[HSE06 on r2SCAN geometries] underdense amorphous InGaZnO4 of density 5.24 g/cm³, In atom (neighbours O at 2.09, 2.12, 2.12, 2.29 and 2.34 Å; nearest metal Zn at 3.10 Å; 2.35 Å from the defect) at an O vacancy (charge +1; the missing O was bonded to 2 In, 1 Ga and 1 Zn; nearest metals Ga at 1.8 Å, Zn at 2.3 Å, In at 2.4 Å, In at 3.1 Å and Ga at 3.7 Å) (remark: not checked against measurements; a learned potential made the glass; this method's Ga and In couplings were 30 to 70% too small in two measured radicals; the isotropic part lacks core polarization; this form is never the stable one in HSE06): ¹¹⁵In isotropic hyperfine coupling constant = 209 MHz, smallest-magnitude principal value of the ¹¹⁵In hyperfine tensor = 203 MHz, ¹¹⁵In hyperfine interaction along the principal axis of second-strongest coupling = 206 MHz, A_max(¹¹⁵In) (hyperfine principal value of largest magnitude) = 219 MHz
[LAK on r2SCAN geometries] amorphous oxide with a metal composition of In:Ga:Zn = 2:1:3, In atom (neighbours O at 2.04, 2.09, 2.10, 2.14 and 2.56 Å; nearest metal In at 3.30 Å; 5.32 Å from the defect) at an O vacancy (charge +1; the missing O was bonded to 2 In and 2 Zn; nearest metals In at 1.9 Å, Zn at 2.1 Å, In at 2.4 Å, Zn at 2.5 Å and Zn at 3.5 Å) (remark: not checked against measurements; a learned potential made the glass; the isotropic part lacks core polarization; this form is never the stable one in HSE06): ¹¹⁵In isotropic hyperfine coupling constant = 38.7 MHz, smallest-magnitude principal value of the ¹¹⁵In hyperfine tensor = 34.6 MHz, ¹¹⁵In hyperfine interaction along the principal axis of second-strongest coupling = 35.2 MHz, A_max(¹¹⁵In) (hyperfine principal value of largest magnitude) = 46.3 MHz
[LAK on r2SCAN geometries] amorphous oxide with a metal composition of In:Ga:Zn = 1:3:2, In atom (neighbours O at 2.04, 2.17, 2.25 and 2.40 Å; nearest metal Zn at 3.09 Å; 1.6 Å from the defect) with the most spin in its sphere at an O vacancy (charge +1; the missing O was bonded to 2 In and 1 Ga; nearest metals In at 1.6 Å, In at 2.3 Å, Ga at 2.8 Å, Zn at 3.3 Å and Ga at 3.4 Å) (remark: not checked against measurements; a learned potential made the glass; the isotropic part lacks core polarization; this form is never the stable one in HSE06): ¹¹⁵In isotropic hyperfine coupling constant = 4311 MHz, smallest-magnitude principal value of the ¹¹⁵In hyperfine tensor = 4212 MHz, ¹¹⁵In hyperfine interaction along the principal axis of second-strongest coupling = 4216 MHz, A_max(¹¹⁵In) (hyperfine principal value of largest magnitude) = 4506 MHz
[r²SCAN] amorphous In-Zn-O with In:Zn = 5:1, In atom (neighbours O at 2.03, 2.08, 2.13, 2.19 and 2.29 Å; nearest metal In at 3.03 Å; 4.98 Å from the defect) at an O vacancy holding one H (charge 0; as H on metal; the missing O was bonded to 3 In and 1 Zn; nearest metals Zn at 2.1 Å, In at 2.1 Å, In at 2.2 Å, In at 2.4 Å and In at 3.4 Å) (remark: not checked against measurements; a learned potential made the glass; it may ionize in a larger cell; this method's Ga and In couplings were 30 to 70% too small in two measured radicals; the isotropic part lacks core polarization; this form is never the stable one in HSE06): ¹¹⁵In isotropic hyperfine coupling constant = 35.1 MHz, smallest-magnitude principal value of the ¹¹⁵In hyperfine tensor = 31.0 MHz, ¹¹⁵In hyperfine interaction along the principal axis of second-strongest coupling = 31.8 MHz, A_max(¹¹⁵In) (hyperfine principal value of largest magnitude) = 42.7 MHz
[HSE06 on r2SCAN geometries] amorphous oxide with a metal composition of In:Ga:Zn = 3:1:2, In atom (neighbours O at 2.10, 2.11, 2.12 and 2.19 Å; nearest metal In at 2.94 Å; 2.21 Å from the defect) at an O vacancy holding one H (charge 0; as H on metal; the missing O was bonded to 3 In and 1 Ga; nearest metals In at 2.0 Å, Ga at 2.1 Å, In at 2.2 Å, In at 2.3 Å and Zn at 3.2 Å) (remark: not checked against measurements; a learned potential made the glass; it may ionize in a larger cell; this method's Ga and In couplings were 30 to 70% too small in two measured radicals; the isotropic part lacks core polarization; this form is never the stable one in HSE06): ¹¹⁵In isotropic hyperfine coupling constant = 2050 MHz, smallest-magnitude principal value of the ¹¹⁵In hyperfine tensor = 1978 MHz, ¹¹⁵In hyperfine interaction along the principal axis of second-strongest coupling = 1980 MHz, A_max(¹¹⁵In) (hyperfine principal value of largest magnitude) = 2192 MHz
[HSE06 on r2SCAN geometries] amorphous oxide with a metal composition of In:Ga:Zn = 3:1:1, In atom (neighbours O at 2.11, 2.12, 2.17, 2.18 and 2.22 Å; nearest metal Ga at 3.00 Å; 2.24 Å from the defect) at an O vacancy (charge +1; the missing O was bonded to 4 In; nearest metals In at 2.1 Å, In at 2.2 Å, In at 2.6 Å, In at 2.6 Å and In at 3.7 Å) (remark: not checked against measurements; a learned potential made the glass; the structure isn't a minimum in HSE06; it may ionize in a larger cell; this method's Ga and In couplings were 30 to 70% too small in two measured radicals; the isotropic part lacks core polarization; this form is never the stable one in HSE06): ¹¹⁵In isotropic hyperfine coupling constant = 853 MHz, smallest-magnitude principal value of the ¹¹⁵In hyperfine tensor = 827 MHz, ¹¹⁵In hyperfine interaction along the principal axis of second-strongest coupling = 828 MHz, A_max(¹¹⁵In) (hyperfine principal value of largest magnitude) = 905 MHz
[LAK on r2SCAN geometries] amorphous In-Ga-O with In:Ga = 1:5, In atom (neighbours O at 2.09, 2.15, 2.33 and 2.44 Å; nearest metal Ga at 2.85 Å; 3.11 Å from the defect) with the most spin in its sphere at an O vacancy holding one H (charge 0; as H on metal; the missing O was bonded to 3 Ga; nearest metals Ga at 1.7 Å, Ga at 1.9 Å, Ga at 2.2 Å, In at 3.1 Å and Ga at 3.4 Å) (remark: not checked against measurements; a learned potential made the glass; the isotropic part lacks core polarization; this form is never the stable one in HSE06): ¹¹⁵In isotropic hyperfine coupling constant = 6592 MHz, smallest-magnitude principal value of the ¹¹⁵In hyperfine tensor = 6509 MHz, ¹¹⁵In hyperfine interaction along the principal axis of second-strongest coupling = 6511 MHz, A_max(¹¹⁵In) (hyperfine principal value of largest magnitude) = 6757 MHz
[r²SCAN] amorphous In-Ga-Zn oxide (In:Ga:Zn = 2:3:1), In atom (neighbours O at 2.08, 2.09, 2.14 and 2.31 Å; H at 2.07 Å; nearest metal Ga at 2.95 Å; 1.93 Å from the defect) at an O vacancy holding one H (charge 0; as H on metal; the missing O was bonded to 1 In and 2 Ga; nearest metals Ga at 1.9 Å, In at 1.9 Å, Ga at 2.1 Å, Ga at 3.1 Å and Ga at 3.6 Å) (remark: not checked against measurements; a learned potential made the glass; this method's Ga and In couplings were 30 to 70% too small in two measured radicals; the isotropic part lacks core polarization; this form is never the stable one in HSE06): ¹¹⁵In isotropic hyperfine coupling constant = 1349 MHz, smallest-magnitude principal value of the ¹¹⁵In hyperfine tensor = 1311 MHz, ¹¹⁵In hyperfine interaction along the principal axis of second-strongest coupling = 1316 MHz, A_max(¹¹⁵In) (hyperfine principal value of largest magnitude) = 1418 MHz
[LAK on r2SCAN geometries] amorphous In-Zn-O with In:Zn = 1:3, In atom (neighbours O at 2.12, 2.16, 2.21, 2.23, 2.28 and 2.28 Å; nearest metal Zn at 3.05 Å; 3.59 Å from the defect) at an O vacancy (charge +1; the missing O was bonded to 2 In and 1 Zn; nearest metals Zn at 1.8 Å, In at 2.2 Å, In at 2.3 Å, Zn at 3.2 Å and Zn at 3.3 Å) (remark: not checked against measurements; a learned potential made the glass; it may ionize in a larger cell; the isotropic part lacks core polarization; this form is never the stable one in HSE06): ¹¹⁵In isotropic hyperfine coupling constant = 41.6 MHz, smallest-magnitude principal value of the ¹¹⁵In hyperfine tensor = 41.0 MHz, ¹¹⁵In hyperfine interaction along the principal axis of second-strongest coupling = 41.2 MHz, A_max(¹¹⁵In) (hyperfine principal value of largest magnitude) = 42.5 MHz
[HSE06 on r2SCAN geometries] amorphous oxide with a metal composition of In:Ga:Zn = 2:1:1, In atom (neighbours O at 2.02, 2.13, 2.16, 2.18 and 2.20 Å; H at 2.09 Å; nearest metal Zn at 2.88 Å; 2.09 Å from the defect) at an O vacancy holding two H (charge +1; as two H on metals; the missing O was bonded to 1 In, 1 Ga and 1 Zn; nearest metals Zn at 1.7 Å, Ga at 2.0 Å, In at 2.3 Å, Ga at 2.8 Å and Zn at 3.6 Å) (remark: a learned potential made the glass; the structure isn't a minimum in HSE06; this method's Ga and In couplings were 30 to 70% too small in two measured radicals; the isotropic part lacks core polarization; this form is never the stable one in HSE06): ¹¹⁵In isotropic hyperfine coupling constant = -75.3 MHz, smallest-magnitude principal value of the ¹¹⁵In hyperfine tensor = -57.4 MHz, ¹¹⁵In hyperfine interaction along the principal axis of second-strongest coupling = -82.6 MHz, A_max(¹¹⁵In) (hyperfine principal value of largest magnitude) = -85.7 MHz
[r²SCAN] amorphous In-Zn-O with In:Zn = 1:2, In atom (neighbours O at 2.09, 2.13, 2.16, 2.20 and 2.21 Å; nearest metal Zn at 3.14 Å; 2.42 Å from the defect) at an O vacancy (charge +1; the missing O was bonded to 3 In and 2 Zn; nearest metals Zn at 1.8 Å, In at 2.2 Å, In at 2.4 Å, Zn at 2.5 Å and In at 2.7 Å) (remark: not checked against measurements; a learned potential made the glass; it may ionize in a larger cell; this method's Ga and In couplings were 30 to 70% too small in two measured radicals; the isotropic part lacks core polarization; this form is never the stable one in HSE06): ¹¹⁵In isotropic hyperfine coupling constant = 85.0 MHz, smallest-magnitude principal value of the ¹¹⁵In hyperfine tensor = 81.0 MHz, ¹¹⁵In hyperfine interaction along the principal axis of second-strongest coupling = 82.0 MHz, A_max(¹¹⁵In) (hyperfine principal value of largest magnitude) = 91.0 MHz
[r²SCAN] amorphous oxide with a metal composition of In:Ga:Zn = 3:2:1, In atom (neighbours O at 2.10, 2.11, 2.13, 2.19, 2.25 and 2.29 Å; nearest metal Ga at 3.07 Å; 4.93 Å from the defect) at an O vacancy (charge +1; the missing O was bonded to 1 In, 1 Ga and 1 Zn; nearest metals Ga at 1.9 Å, Zn at 2.5 Å, In at 2.6 Å, In at 3.1 Å and Ga at 3.4 Å) (remark: not checked against measurements; a learned potential made the glass; it may ionize in a larger cell; this method's Ga and In couplings were 30 to 70% too small in two measured radicals; the isotropic part lacks core polarization; this form is never the stable one in HSE06): ¹¹⁵In isotropic hyperfine coupling constant = 75.8 MHz, smallest-magnitude principal value of the ¹¹⁵In hyperfine tensor = 74.0 MHz, ¹¹⁵In hyperfine interaction along the principal axis of second-strongest coupling = 74.3 MHz, A_max(¹¹⁵In) (hyperfine principal value of largest magnitude) = 78.9 MHz
[r²SCAN] amorphous In-Ga-Zn oxide (In:Ga:Zn = 5:1:6), In atom (neighbours O at 2.04, 2.05, 2.16, 2.33, 2.40 and 2.56 Å; nearest metal Ga at 2.96 Å; 2.49 Å from the defect) at interstitial H (charge 0; as H on metal; nearest metals Zn at 1.7 Å, In at 2.3 Å, In at 2.5 Å, In at 3.1 Å and Zn at 3.2 Å) (remark: a learned potential made the glass; the structure isn't a minimum in HSE06; this method's Ga and In couplings were 30 to 70% too small in two measured radicals; the isotropic part lacks core polarization; this form is never the stable one in HSE06): ¹¹⁵In isotropic hyperfine coupling constant = -70.0 MHz, smallest-magnitude principal value of the ¹¹⁵In hyperfine tensor = -68.7 MHz, ¹¹⁵In hyperfine interaction along the principal axis of second-strongest coupling = -69.8 MHz, A_max(¹¹⁵In) (hyperfine principal value of largest magnitude) = -71.4 MHz
[HSE06 on r2SCAN geometries] amorphous In-Ga oxide (In:Ga = 1:1), In atom (neighbours O at 2.12, 2.13, 2.18, 2.19 and 2.29 Å; nearest metal Ga at 3.06 Å; 5.94 Å from the defect) at an O vacancy holding one H (charge 0; as H on metal; the missing O was bonded to 3 In; nearest metals In at 1.9 Å, In at 2.1 Å, Ga at 3.2 Å, In at 3.3 Å and In at 3.5 Å) (remark: not checked against measurements; a learned potential made the glass; it may ionize in a larger cell; this method's Ga and In couplings were 30 to 70% too small in two measured radicals; the isotropic part lacks core polarization; this form is never the stable one in HSE06): ¹¹⁵In isotropic hyperfine coupling constant = 95.0 MHz, smallest-magnitude principal value of the ¹¹⁵In hyperfine tensor = 95.0 MHz, ¹¹⁵In hyperfine interaction along the principal axis of second-strongest coupling = 95.0 MHz, A_max(¹¹⁵In) (hyperfine principal value of largest magnitude) = 96.0 MHz
[HSE06 on r2SCAN geometries] amorphous In-Zn-O with In:Zn = 1:5, In atom (neighbours O at 2.13, 2.15, 2.18, 2.18, 2.22 and 2.24 Å; nearest metal Zn at 2.97 Å; 2.58 Å from the defect) at interstitial H (charge 0; as H on metal; nearest metals Zn at 1.7 Å, Zn at 2.2 Å, Zn at 2.6 Å, In at 2.6 Å and Zn at 2.6 Å) (remark: a learned potential made the glass; this method's Ga and In couplings were 30 to 70% too small in two measured radicals; the isotropic part lacks core polarization; this form is never the stable one in HSE06): ¹¹⁵In isotropic hyperfine coupling constant = -65.5 MHz, smallest-magnitude principal value of the ¹¹⁵In hyperfine tensor = -63.0 MHz, ¹¹⁵In hyperfine interaction along the principal axis of second-strongest coupling = -65.3 MHz, A_max(¹¹⁵In) (hyperfine principal value of largest magnitude) = -68.3 MHz